- chlorinated rutile TiO2(110), with 2.6 terminal Cl and 2.6 bridging Cl per nm², C atom (bonded to 3 H and C) of intact adsorbed EtSH, adsorbate coverage of 0.87 per nm²: PBEsol ΔSCF on r²SCAN+rVV10 geometries (remark: not checked against measurements) C 1s CLS (reference: C bonded to 3 H and C in gas-phase C2H5SH) -0.33 eV
- α-cristobalite SiO2(101) surface with 4.9 single silanol groups per nm², C atom (bonded to 3 H and C; one of 4 alike) of intact adsorbed Hf(OEt)4, adsorbate coverage of 0.61 per nm²: HSE06 ΔSCF on r²SCAN+rVV10 geometries (remark: not checked against measurements; at best metastable, as a reacted form is lower) core-level C 1s binding-energy shift (relative to C bonded to 3 H and C in gaseous Hf(OEt)4) -0.27 eV
- nitrogen-containing SiO2 on the ±(0001) surfaces of 4H-SiC, C atom (bonded to 4 Si at 1.78 to 1.87 Å; 2.7 Å from the defect's centre; 1.6 Å into the 4H-SiC from the interface at the Si face (0001) of 4H-SiC) at interstitial H (charge +1; 1.1 Å into the amorphous SiO2 from the interface at the Si face (0001) of 4H-SiC) in a stack: PBEsol ΔSCF on HSE06 geometries (remark: atoms' shifts narrowly missed their lab check; one small model of the interface) C 1s XPS peak shift toward higher binding energy relative to the mean line inside defect-free 4H-SiC 0.24 eV, initial-state term of the C 1s XPS chemical shift, measured from the mean peak position within the 4H-SiC of the defect-free model 0.18 eV, core-hole relaxation contribution to the C 1s chemical shift vs. the defect-free 4H-SiC interior average 0.06 eV
- bare monoclinic HfO2(-111), C atom (bonded to 2 C and 2 Co) of intact adsorbed dicobalt hexacarbonyl tert-butylacetylene, coverage 0.76 per nm²: r²SCAN ΔSCF on r²SCAN+rVV10 geometries (remark: not checked against measurements; at best metastable, as a reacted form is lower; less sure, as electrons probably drifted into a level that the hole pulls down) core-level C 1s binding-energy shift (relative to C bonded to 2 C and 2 Co in gaseous CCTBA) -1.17 eV, final-state (screening) part of the C 1s shift (relative to C bonded to 2 C and 2 Co in gaseous CCTBA) -0.89 eV
- hydroxylated α-Al2O3(0001), with 15.3 bridging OH per nm², C atom (in C8H17Cu2N2; bonded to H, N and 2 C; one of 2 alike) of the adsorbed product of the step O-H* + [Cu(iPr-amd)]2 → O-Cu2(iPr-amd)* + HiPr-amd (iPr-amd = N,N'-diisopropylacetamidinato), coverage 0.73 per nm²: PBEsol ΔSCF on r²SCAN+rVV10 geometries (remark: not checked against measurements; the product may have lower forms) core-level C 1s binding-energy shift (relative to C bonded to H, N and 2 C in gaseous [Cu(iPr-amd)]2) -0.56 eV
- β-Si3N4(0001) surface with 6.0 OH and 6.0 NH groups per nm², C atom (in C12H33HfN4; bonded to 3 H and N; C-N 1.45 Å; one of 3 alike) of reacted Hf(NEtMe)4 (turned into C12H33HfN4 (with H from the slab, on O)), adsorbate coverage of 0.67 per nm²: PBEsol ΔSCF on r²SCAN+rVV10 geometries (remark: not checked against measurements; the surface is metastable, as it has a lower form; other products may be lower) C 1s binding-energy shift relative to gas-phase Hf(NEtMe)4 (C bonded to 3 H and N), averaged over 4 atoms of this kind 0.12 eV
- bare monoclinic-phase ZrO2 (-111) substrate, C atom (bonded to 3 H and O) of intact adsorbed SiMe3(OMe), adsorbate coverage of 0.75 per nm²: r²SCAN ΔSCF on r²SCAN+rVV10 geometries (remark: not checked against measurements; at best metastable, as a reacted form is lower) C 1s core-level shift vs. C bonded to 3 H and O in gas-phase SiMe3(OMe) -0.23 eV, initial-state part of the C 1s shift (relative to C bonded to 3 H and O in gaseous SiMe3(OMe)) 1.08 eV, final-state (screening) part of the C 1s shift (relative to C bonded to 3 H and O in gaseous SiMe3(OMe)) -1.31 eV
- hydroxylated wurtzite ZnO(0001), with 5.6 bridging OH per nm², C atom (in C3H7O; bonded to H, O and 2 C) of reacted iPrOH (split into C3H7O (on Zn) and H (on O)), coverage 0.92 per nm²: PBEsol ΔSCF on r²SCAN+rVV10 geometries (remark: not checked against measurements; the slab has an unscreened polarization field; other products may be lower) ΔEB(C 1s) relative to C(H, O, 2 C) in gaseous iPrOH -2.67 eV